Simulation summary

Heusler FeCo2Ge (Fm-3m), -2% biaxial strain in the (110) plane
functional: DFT-LDA
magnetic moment: 1.25 μB/atom
experiment: unstrained FeCo2Ge (Fm-3m): saturation moment per atom = 1.39 μB (at 4.2 or 5 K)

Co$_4$AgRu$_5$ (P4/mmm, tetragonal), -1% strain applied along the [100] axis
functional: DFT (PBEsol)
remark: doubtful
magnetic moment: 0.37 μB/atom

CrBiTe2 (R-3m, rhombohedral), pressurized to 1.5 GPa
functional: r2SCAN meta-GGA
magnetic moment: 0.00 μB/atom

SrVF6 (R-3m), spins ferromagnetic
functional: TASK
magnetic moment: 0.12 μB/atom

Nb$_2$RuIrO$_8$ (Imm2, orthorhombic)
functional: sX-LDA
magnetic moment: 0.08 μB/atom

Nb$_6$Fe$_7$ μ phase
functional: HSE06 hybrid DFT
magnetic moment: 1.29 μB/atom

Mn$_2$Ge (P6$_3$/mmc, hexagonal), spins antiparallel between neighbouring (11$\bar{2}$0) planes
functional: DFT (PBEsol)
magnetic moment: 0.00 μB/atom

NaInMoF6 (P312), on the lattice of NaInTiF6
functional: optB86b-vdW
magnetic moment: 0.22 μB/atom

copper(II) hexafluorotitanate (Immm, orthorhombic), lattice parameters set to CuZrF$_6$ values
functional: HSE06 hybrid DFT
magnetic moment: 0.12 μB/atom

Co3AuN (P-4m2)
functional: r2SCAN meta-GGA
remark: not the ground state
magnetic moment: 0.00 μB/atom

SbRuO3 (Pm-3m, No. 221)
functional: r²SCAN+SOC
remark: doubtful
magnetic moment: 0.23 μB/atom

MoPt$_3$ (Pm$\bar{3}$m, cubic)
functional: r²SCAN+SOC
magnetic moment: 0.52 μB/atom

Cr$_3$Ge (Fm$\bar{3}$m, cubic)
functional: r²SCAN+SOC
magnetic moment: 0.50 μB/atom

LiMnAs (P4/nmm, tetragonal), (100) biaxial strain, ε$_∥$ = +1%, ε$_⊥$ = 0
functional: DFT (PBEsol)
magnetic moment: 0.00 μB/atom

manganese(II) telluride (P6$_3$/mmc, hexagonal)
functional: DFT (PBEsol)
remark: not the ground state
magnetic moment: 1.85 μB/atom

Co$_4$RhNiAl$_6$ (Imm2, orthorhombic), +1% strain applied along the [001] axis
functional: HSE12s
magnetic moment: 0.44 μB/atom

Sc$_3$Co$_2$Zn (P4/mmm, tetragonal), ferromagnetic configuration
functional: AM05
magnetic moment: 0.05 μB/atom

Ni$_7$Li$_3$ (C2/m, monoclinic)
functional: DFT (PBEsol)
magnetic moment: 0.29 μB/atom

V$_2$Sn$_3$Se$_{10}$ (P$\bar{3}$m1, trigonal), external pressure of 4 GPa
functional: rVV10
magnetic moment: 0.16 μB/atom

Mg$_2$MnIBr$_5$ (Cm, monoclinic), ferromagnetic configuration
functional: r²SCAN+rVV10
magnetic moment: 0.56 μB/atom

CoCu (P3m1, trigonal)
functional: DFT (PBEsol)
magnetic moment: 0.77 μB/atom

ordered Sr$_{0.75}$Ca$_{0.25}$NiO$_2$ (Pm, monoclinic)
functional: DFT (PBEsol)
magnetic moment: 0.34 μB/atom

ZrNb$_2$Mn$_3$ (I4/mmm, tetragonal)
functional: DFT (PBEsol)
magnetic moment: 0.02 μB/atom

LiFe2B2 (I4/mmm)
functional: DFT (PBEsol)
magnetic moment: 0.00 μB/atom